DFT (LDA) predicts that Be<sub>2</sub>Ge<sub>2</sub>PSbAs<sub>2</sub> (C2) has a formation energy of -0.13 eV per atom.
DFT-r2SCAN gives Mg<sub>4</sub>Y<sub>3</sub>Cu<sub>2</sub> (C2/m) a formation energy of -0.09 eV per atom.
DFT-HSE06 predicts that Zr<sub>4</sub>CuGa (P4/mcc) (remark: doubtful: it includes the strain energy of another functional's geometry) has a formation energy of -0.26 eV per atom.
BEEF-vdW gives LuSc<sub>3</sub>H<sub>4</sub>O<sub>4</sub>Se<sub>4</sub> (Cm) (remark: doubtful: it includes the strain energy of another functional's geometry) a formation energy of -1.81 eV per atom.
PET-OMat-S (machine-learned potential) gives MgZn<sub>4</sub>Se<sub>4</sub>Te (Imm2) a formation energy of -0.76 eV per atom.
DFT-PBEsol predicts that Ta4GaC3 (P63/mmc) has a formation energy of -0.67 eV per atom.
r2SCAN+D3(BJ) predicts that SnSi<sub>3</sub>As<sub>4</sub>S<sub>4</sub> (P1) has a formation energy of -0.34 eV per atom.
DFT-PBEsol gives TiTaMn (I4mm) a formation energy of -0.19 eV per atom.
MACE-MPA-0 (machine-learned potential) predicts that Co<sub>2</sub>PdNi<sub>4</sub> (R-3m) has a formation energy of 0.07 eV per atom.
DFT-r2SCAN gives VWO<sub>4</sub> (I4<sub>1</sub>md) a formation energy of -2.38 eV per atom.
DFT-r2SCAN predicts that RbCdSbBr6 (P312) has a formation energy of -1.23 eV per atom.
r2SCAN+SOC predicts that YWN<sub>3</sub> (C2/m) has a formation energy of -1.14 eV per atom.
DFT-r2SCAN gives tetragonal silver tantalate a formation energy of -2.25 eV per atom.
DFT-PBEsol predicts that FrRbK2Cl4 (P2/m) has a formation energy of -1.95 eV per atom.
DFT-HSE06 predicts that SrAu<sub>2</sub>Al<sub>2</sub> (P4/nmm) (remark: doubtful: it includes the strain energy of another functional's geometry) has a formation energy of -0.64 eV per atom.
SevenNet-l3i5 (machine-learned potential) gives LaSO (Cmce) a formation energy of -2.66 eV per atom.